Computed values

With DD-PBE0 on HSE06 geometries, we obtain for La_Zr–F_O in monoclinic ZrO2 (charge +1, spin 1/2, on the O site with 3 Zr at a mean 2.09 Å, about C1 symmetry, nucleus: Zr with 7 O at 2.02 to 2.37 Å, 2.12 Å from the atom with the most spin) (remark: a lower, rearranged state exists; the isotropic part is numerically unsure by about 3 MHz; the isotropic part lacks core polarization) an isotropic hyperfine parameter a for zirconium-91 of 14.1 MHz.